First-principles data

r2SCAN run on tetragonal IrO2 in P42/mnm, P at a vacancy trap on the Ir sublattice, P coordinated by 6 O (remark: not checked against measurements) finished: interstitial P–vacancy binding energy without zero-point correction (positive = attractive) = 7.50 eV, vacancy trapping energy of interstitial phosphorus with zero-point correction (positive when trapping is favorable) = 7.54 eV
r2SCAN run on cubic TaC in Fm-3m, P at a vacancy trap on the C sublattice, P coordinated by 6 Ta (remark: not checked against measurements; the small cell strains the interstitial, raising its energy) finished: interstitial P–vacancy binding energy without zero-point correction (positive = attractive) = 5.52 eV, vacancy trapping energy of interstitial phosphorus with zero-point correction (positive when trapping is favorable) = 5.52 eV